Within r2SCAN+rVV10, the reaction Hf(MeCp)2Me(OMe) → C14H19HfO* + H* (by C-H scission; Hf(MeCp)2Me(OMe) = methoxo(methyl)bis(methylcyclopentadienyl)hafnium) at a full inhibitor layer of acetic acid (bound by AcOH → C2H3O2* + ½ H2; 7.6 per nm²) on clean Ru(0001) surface (1.57 nm² surface unit cell) (remark: not checked against measurements; from a constrained structure, not a true saddle; the inhibitors move aside, over an unknown barrier) is found to have an energy of the transition state with respect to the separated reactants of 3.78 eV, an activation barrier from the adsorbed state of 4.38 eV and an increase in TS energy caused by the inhibitor, relative to the uninhibited surface, each at its best site of 6.10 eV.
Within rev-vdW-DF2//r2SCAN+rVV10, the reaction N-H* + Hf(NO3)4 → N-Hf(NO3)3* + HNO3 at a full inhibitor layer of acetylacetone (enol) (bound by Hacac + NH2* → C5H7O2* + NH3; 3.4 per nm²) on amorphous Si3N4 with 4.3 NH2 and 4.3 NH per nm² (1.16 nm² cell) (remark: not checked against measurements; from a constrained structure, not a true saddle; its edge-sharing tetrahedra may be unusually reactive; one patch of a glass that a learned potential made; the slab has a lower form) is found to have an energy of the transition state with respect to the separated reactants of 3.94 eV, an activation barrier from the adsorbed state of 5.39 eV and an increase in TS energy caused by the inhibitor, relative to the uninhibited surface, each at its best site of 4.51 eV.
The reaction O-H* + MoCp2H2 → O-MoH(C5H5)2* + H2 (MoCp2H2 = bis(cyclopentadienyl)dihydridomolybdenum) at a full inhibitor layer of bis(dimethylamino)dimethylsilane (bound by SiMe2(NMe2)2 + H* → SiC4H12N* + C2H7N; 2.1 per nm²), less one molecule per cell, on amorphous SiO2 surface bearing 4.1 OH groups per nm² (1.45 nm² surface unit cell) was studied in rev-vdW-DF2//r2SCAN+rVV10 (remark: not checked against measurements; a spectator ligand has slipped on or left its metal; includes a rearrangement of the surface; one patch of a glass that a learned potential made; the reference layer relaxed to a lower form; the slab has a lower form), where its energy of the transition state with respect to the separated reactants equals 1.95 eV, its activation barrier from the adsorbed state equals 2.64 eV and its increase in TS energy caused by the inhibitor, relative to the uninhibited surface, each at its best site equals 1.75 eV.
Within r2SCAN+rVV10, the reaction F* + HfCl4 → Cl* + HfFCl3 on a-Al2O3 with 7.2 F/nm² (1.11 nm² surface unit cell) (remark: this method missed its lab check on barriers; a higher saddle may lie on the way; a lower path may exist; one patch of a glass that a learned potential made; other bonds change too; the saddle may be that of another motion; the slab has a lower form) is found to have an energy of the transition state with respect to the separated reactants of -0.73 eV.
Within optB88-vdW//r2SCAN+rVV10, the reaction Mo(NtBu)2(NMe2)2 → Mo(NtBu)(NMe2)2* + NtBu* (Mo(NtBu)2(NMe2)2 = bis(tert-butylimido)bis(dimethylamido)molybdenum) at a full inhibitor layer of butylphosphonic acid (bound by BuPO3H2 → PC4H10O3* + ½ H2; 5.4 per nm²), less one molecule per cell, on clean W(110) surface (1.48 nm² surface unit cell) (remark: not checked against measurements; a surface atom is drawn up, over an unknown barrier; the reference layer relaxed to a lower form; the top may be a constrained point on the way into the layer) is found to have an energy of the transition state with respect to the separated reactants of 8.62 eV and an increase in TS energy caused by the inhibitor, relative to the uninhibited surface, each at its best site of 13.12 eV.
Within r2SCAN+rVV10, the reaction Ru(tmm)(CO)3 → Ru(tmm)(CO)2* + CO (Ru(tmm)(CO)3 = tricarbonyl(trimethylenemethane)ruthenium) at a full inhibitor layer of aniline (bound by aniline + OH* → C6H6N* + H2O; 4.2 per nm²), less one molecule per cell, on amorphous HfO2 surface bearing 6.7 OH groups per nm² (1.19 nm² surface unit cell) (remark: not checked against measurements; from a constrained structure, not a true saddle; one patch of a glass that a learned potential made) is found to have an energy of the transition state with respect to the separated reactants of 1.84 eV, an activation barrier from the adsorbed state of 2.41 eV and an increase in TS energy caused by the inhibitor, relative to the uninhibited surface, each at its best site of 1.13 eV.
The reaction Si-CH3 + H2 → Si-H + CH4 of one molecule with one Si-CH3 bond in organosilicate glass (SiCOH) with one methyl group to three Si (modelled as Si30C10O55H30) (mean over 3 typical bonds) was studied in rev-vdW-DF2 on r2SCAN+rVV10 geometries (remark: barely checked against measurements; the glass is a bond-switching model; probably about 0.2 eV too low, to judge by coupled cluster on molecules), where its transition-state energy relative to the gas-phase molecule and pristine glass equals 2.93 eV and its activation barrier ΔE‡ referenced to the molecule's most stable precursor state at the bond equals 2.95 eV.
Within rev-vdW-DF2//r2SCAN+rVV10, the reaction [C4H10N]* + Hf(NMe2)4 → NMe2* + [C4H10N]Hf(NMe2)3 (Hf(NMe2)4 = tetrakis(dimethylamido)hafnium) at a full inhibitor layer of butylamine (bound by BuNH2 → C4H10N* + ½ H2; 6.1 per nm²) on bare Cu(111) (1.48 nm² cell) (remark: not checked against measurements; a surface atom is drawn up, over an unknown barrier; an inhibitor lifts off the surface, over an unknown barrier; includes a rearrangement of the surface; the top may be a constrained point on the way into the layer) is found to have an energy of the transition state with respect to the separated reactants of 2.52 eV.